Ta_Co at the Σ11 (113)[1-10] symmetric tilt grain boundary in CaF2-type CoSi2 (one solute atom per 0.94 nm²) was studied in r²SCAN (remark: not checked against measurements; the host has moments that may be an artifact; the fracture surfaces are metastable), where its free-surface segregation energy from its most stable form, off the lattice sites beside an empty Co site, in bulk CoSi2 (negative if bound) (solute at its most stable site on either fracture surface) equals -2.43 eV.